{"formula": "Zr4RuIr3", "sg": "I4/mmm", "case": "193Ir Mössbauer spectrum", "xc": "r²SCAN", "average isomer shift relative to Ir metal [mm/s]": 1.65}